Computed values

Nb7LaO12 (P2_1/c), positive charge carriers (holes) | r²SCAN+SOC (remark: The undoped crystal's own electrons and holes change the coefficient by 10 μV/K or more up to 10¹⁹ per cm³ at 600 K and up to 10²⁰ at 900 K, and the second set's often at heavier doping and lower temperature too. Those values hang on the gap, and on giving electrons and holes the same relaxation time. r2SCAN usually makes a gap too narrow. In the DFT code and without spin-orbit coupling, HSE06 gives these bands a gap of 1.21 eV) | Seebeck coefficient at 300 K (doping 1e+18 per cm³): 589 μV/K | Seebeck coefficient at 300 K (doping 1e+19 per cm³): 392 μV/K | Seebeck coefficient at 300 K (doping 1e+20 per cm³): 206 μV/K | Seebeck coefficient at 300 K (doping 1e+21 per cm³): 35 μV/K
MgGaON (Pca21), at 600 K | r2SCAN | frequency below which heat is carried (50%): 95 cm-1 | frequency below which heat is carried (90%): 238 cm-1
BaH2SiP4O14 (P-1), at 300 K | r2SCAN | lattice thermal conductivity within one 100 nm grain (a): 3.2 W/(m K) | lattice thermal conductivity within one 100 nm grain (b): 2.5 W/(m K) | lattice thermal conductivity within one 100 nm grain (c): 1.2 W/(m K)
SrPdIrO6 (P-31c), at 300 K | r2SCAN | lattice thermal conductivity (a): 7.8 W/(m K) | lattice thermal conductivity (b): 7.8 W/(m K) | lattice thermal conductivity (c): 3.4 W/(m K)
CIPS (CIPS), CB electrons | HSE06+SOC | highest power factor over relaxation time (with a coefficient of at least 100 microvolt per K, 300 K): 2.7 ×10¹⁰ W/(m K² s)
Ga4BaO7 (P6_3/m), positive charge carriers (holes) | r²SCAN+SOC | Seebeck coefficient at 300 K (doping 1e+18 per cm³): 746 μV/K | Seebeck coefficient at 300 K (doping 1e+19 per cm³): 548 μV/K | Seebeck coefficient at 300 K (doping 1e+20 per cm³): 351 μV/K | Seebeck coefficient at 300 K (doping 1e+21 per cm³): 164 μV/K
LaI3 (lanthanum iodide) (Cmcm), CB electrons | r²SCAN+SOC | Seebeck coefficient at 600 K (doping 1e+18 per cm³): -625 μV/K | Seebeck coefficient at 600 K (doping 1e+19 per cm³): -427 μV/K | Seebeck coefficient at 600 K (doping 1e+20 per cm³): -233 μV/K | Seebeck coefficient at 600 K (doping 1e+21 per cm³): -67 μV/K
ErB2C2 (P4/mbm), positive charge carriers (holes) | r²SCAN+SOC (remark: The undoped crystal's own electrons and holes change the coefficient by 10 μV/K or more up to 10²¹ per cm³ at 300 K, up to 10²¹ at 600 K and up to 10²¹ at 900 K, and the second set's often at heavier doping and lower temperature too. Those values, of which some even have their sign reversed, hang on the overlap, and on giving electrons and holes the same relaxation time. r2SCAN can close a real gap. In the DFT code and without spin-orbit coupling, HSE06 gives these bands no gap) | Seebeck coefficient at 900 K (doping 1e+18 per cm³): -13 μV/K | Seebeck coefficient at 900 K (doping 1e+19 per cm³): -13 μV/K | Seebeck coefficient at 900 K (doping 1e+20 per cm³): -13 μV/K | Seebeck coefficient at 900 K (doping 1e+21 per cm³): -14 μV/K
CuTeSeCl (P21/c), at 300 K | r²SCAN+rVV10 | median free path (heat carriers): 31 nm | median speed (heat carriers): 1.5 km/s | median lifetime (heat carriers): 18 ps
Ba2LaSnS5 (Cmc21), electrons | HSE06+SOC | Seebeck coefficient at 300 K (doping 1e+18 per cm³): 4 μV/K | Seebeck coefficient at 300 K (doping 1e+19 per cm³): 3 μV/K | Seebeck coefficient at 300 K (doping 1e+20 per cm³): 2 μV/K | Seebeck coefficient at 300 K (doping 1e+21 per cm³): 0 μV/K
YP3O9 (yttrium metaphosphate) (Cc) | r2SCAN (remark: signs depend on the cell's orientation) | second-harmonic coefficient (d32): 0.68 pm/V | second-harmonic coefficient (d11): 0.36 pm/V | second-harmonic coefficient (d33): -0.26 pm/V | second-harmonic coefficient (d13): -0.14 pm/V | second-harmonic coefficient (d31): -0.12 pm/V | second-harmonic coefficient (d12): -0.04 pm/V
Sc2Pt3Si2 (Pbam) | HSE06+SOC | undoped Seebeck coefficient (c, 300 K): 8 μV/K | undoped Seebeck coefficient (c, 600 K): 11 μV/K | undoped Seebeck coefficient (c, 900 K): 9 μV/K
Sn2Ga2Ca3SiO12 (I4_1/acd), at 300 K | r2SCAN | frequency below which heat is carried (50%): 62 cm-1 | frequency below which heat is carried (90%): 146 cm-1
In(NO3)3 (indium nitrate) (Cc) | r2SCAN (remark: without LO-TO splitting) | highest zone-center phonon: 1538 cm⁻¹
Bi2Ti2O7 (bismuth pyrotitanate) (Fd-3m) | HSE06 | electronic permittivity: 6.64 | refractive index: 2.58 | birefringence: 0.000 | reflectance below the gap: 0.194 | electronic polarisability: 21.4 Å³ per formula unit
MgCa2As2 (Cmc2_1) | r²SCAN+rVV10 | percent change of axes for 1 percent of volume (a): 0.18 | percent change of axes for 1 percent of volume (b): 0.25 | percent change of axes for 1 percent of volume (c): 0.56
IrCuSrO6 (C2) | r²SCAN and HSE06 | highest polar longitudinal frequency: 818 cm-1
RbUBr6 (rubidium hexabromouranate(V)) (R-3) | r²SCAN+rVV10 | rms displacement at 298 K (Rb, c): 0.187 Å | rms displacement at 298 K (Rb, perpendicular to c): 0.272 Å | rms displacement at 298 K (U, c): 0.121 Å | rms displacement at 298 K (U, perpendicular to c): 0.143 Å | rms displacement at 298 K (Br, c): 0.180 Å | rms displacement at 298 K (Br, perpendicular to c): 0.186 Å
SnFeCo2O6 (R3), at 600 K | r²SCAN+U | cubic forces at classical thermal displacements percent of harmonic: 20 | four phonon percent of heat carrying phonons scattering: 6 | tunnelling percent of conductivity: 7
ZnMg4O5 (C2/m) | r2SCAN | vibrational free energy (50 K): 70 meV/atom | vibrational free energy (100 K): 69 meV/atom | vibrational free energy (200 K): 64 meV/atom | vibrational free energy (298 K): 51 meV/atom | vibrational free energy (600 K): -22 meV/atom | vibrational free energy (1000 K): -175 meV/atom
SnSiS3 (P2_1/c) | r²SCAN+rVV10 | rms displacement at 298 K (S, a): 0.120 Å | rms displacement at 298 K (S, b): 0.141 Å | rms displacement at 298 K (S, c): 0.108 Å
CaSrTe2 (R-3m), at 600 K | r²SCAN+rVV10 | cubic forces at classical thermal displacements percent of harmonic: 28 | four phonon percent of heat carrying phonons scattering: 19 | tunnelling percent of conductivity: 4
Li8PbO6 (octalithium plumbate) (R-3), at 300 K | r2SCAN | lattice thermal conductivity within one 100 nm grain (a): 2.9 W/(m K) | lattice thermal conductivity within one 100 nm grain (b): 2.9 W/(m K) | lattice thermal conductivity within one 100 nm grain (c): 3.1 W/(m K)
chalcopyrite BeGeN2, positive charge carriers (holes) | r²SCAN+SOC | Seebeck coefficient at 600 K (doping 1e+18 per cm³): 718 μV/K | Seebeck coefficient at 600 K (doping 1e+19 per cm³): 520 μV/K | Seebeck coefficient at 600 K (doping 1e+20 per cm³): 325 μV/K | Seebeck coefficient at 600 K (doping 1e+21 per cm³): 147 μV/K